[CCSD(T)//ωB97X-D3(BJ)] gas-phase dissociative electron attachment e⁻ + RuEt(CO) → RuEt⁻ + CO (remark: not checked against measurements): thermodynamic threshold energy at 0 K = 1.56 eV
[DD-RSH-CAM] 3C-SiC (F-43m, no. 216), substitutional Ge impurity at the C site: emission linewidth at 300 K for electron capture by the +1 charge state = 0.43 eV
[r2SCAN with HSE06 band edges] zinc-blende BP, substitutional Ge impurity at the P site, Δμi = 0 for all elements, relative to the elemental phases (remark: not checked against measurements): formation energy with the Fermi level at midgap = 1.96 eV, energetically most favorable charge state, Fermi level halfway between VBM and CBM = -1 e
[a mean-field microkinetic model on optB88-vdW//rev-vdW-DF2 (worse than guessing on published processes)] ruthenium growth on Ru(0001) by thermal ALD with sequential pulses of Ru(COD)(CO)3 and N2O, doses: 10 Pa for 2 s then 100 Pa for 10 s, with 5 s purges, cod: 1,5-cyclooctadiene (remark: this model missed its lab check; the model has no sink for the precursor's carbon, so any that stays limits growth; no growth of Ru, with solid C favoured; that may be false, as this functional puts deposition too far uphill): net GPC (Ru, 100 °C) = 0.00 atoms/nm², net GPC (Ru, 200 °C) = 0.00 atoms/nm², net GPC (Ru, 300 °C) = 0.00 atoms/nm²
[HSE06] amorphous indium gallium zinc oxide with an atomic ratio of In:Ga:Zn = 2:1:3, O vacancy (charge +1; the missing O was bonded to 3 In and 1 Zn; nearest metals In at 2.3 Å, In at 2.4 Å, Zn at 2.5 Å, In at 2.8 Å and Ga at 3.0 Å) (remark: not checked against measurements; a learned potential made the glass): ΔE vs. the mean of the q+1 and q−1 charge states (state q never stable if ΔE > 0) = 1.28 eV
[PBE0-D3(BJ)/SMD//B3LYP-D4] H3O⁺-assisted hydrolytic cleavage of the Ge–O linkage of Ge(OH)2F-OSiH3 (a molecular model of SiGe oxide) in water, associative pathway, 3 additional explicit waters, etchant concentration 1 mol/L (remark: this method missed its lab check; probably too high, as the hydronium must stay beside the bond): G_rel of the product complex (25 °C, reference: infinitely separated reactants) = 39.3 kJ mol⁻¹
[r2SCAN+rVV10] AlMe2Cl adsorbed on β-Si3N4(0001) with 6.0 OH and 6.0 NH per nm², associative (non-dissociative) adsorption at 0.67 nm⁻² (remark: the surface is metastable, as it has a lower form; a bond of the surface opens): slab deformation energy = 1.32 eV, molecular deformation energy on adsorption = 0.61 eV, adsorbate-slab interaction energy, excluding deformation energies = -3.53 eV, nonlocal dispersion contribution to the adsorption energy = -0.33 eV
[scalar-relativistic ωB97M-V] isolated neutral Ne–Ag diatomic system, unrestricted formalism, lowest electronic state obtained (remark: unlike r2SCAN's): 2M_S at R = 0.2 Å = 1, 2M_S at R = 0.3 Å = 1, 2M_S at R = 0.35 Å = 1
[HSE06 on r2SCAN geometries] InGaZnO4 (amorphous, quench rate = 3 K/ps), Zn atom (neighbours O at 1.91, 1.95 and 1.98 Å; nearest metal In at 2.95 Å; 2.08 Å from the defect) at an O vacancy (charge +1; the missing O was bonded to 1 Ga and 3 Zn; nearest metals Ga at 1.8 Å, Zn at 2.1 Å, Zn at 2.9 Å, Zn at 3.1 Å and Ga at 3.3 Å) (remark: a learned potential made the glass; it may ionize in a larger cell; this form is never the stable one in HSE06): spin-up minus spin-down s-electron count in the atomic PAW sphere = 0.010 electrons, p-orbital spin population in the atom's PAW sphere = 0.011 electrons, d-orbital spin population in the atom's PAW sphere = 0.007 electrons
[HSE06] m-HfO2, substitutional Mn impurity at the Hf site, charge -2, spin 5/2, about C1 symmetry, nucleus: O with 3 Hf at 2.08 to 2.20 Å and 1 Mn at 2.34 Å, 2.34 Å from the atom with the most spin: ¹⁷O isotropic hyperfine coupling constant = -5.53 MHz, electron–nuclear dipolar coupling constant T for ¹⁷O (A∥ = A_iso + 2T) = -1.16 MHz, ¹⁷O CQ = 0.58 MHz, η = 0.42, Voronoi spin population of the atom = 0.037 electrons, site-projected net spin of s character (PAW sphere) = 0.003 electrons
[ωB97M-V/SMD//B3LYP-D4] aqueous cleavage of the Si-O bond of Si(OH)3-OCH3 (a cluster model of deposited SiO2) by water, 3 additional explicit water molecules, pure water, associative mechanism (remark: this method missed its lab check): free energy of activation ΔG_act (25 °C, max. rise from reactants or any prior minimum) = 88.8 kJ mol⁻¹, log10 of the Eyring rate constant per bond (s⁻¹) in pure water at 25 °C = -2.8
[r2SCAN+rVV10] EtOH adsorbed on bare β-Mo2N(001), associative (non-dissociative) adsorption at 0.69 nm⁻² (remark: the surface is metastable, as it has a lower form): slab deformation energy = 0.07 eV, molecular deformation energy on adsorption = 0.04 eV, adsorbate-slab interaction energy, excluding deformation energies = -1.24 eV, nonlocal dispersion contribution to the adsorption energy = -0.32 eV